HSE06+D3(BJ) run on Bi3InTe6 (space group Cm), Sb substituting for Te (site 6 of 6), 1 in 18 finished: calculated E_LUMO − E_HOMO = 0.000 eV
DD-r²SCANH run on wurtzite-derived BeN₂Si, chlorine substituting for nitrogen (site 1 of 2), doped with 3.12% chlorine finished: calculated E_LUMO − E_HOMO = 3.650 eV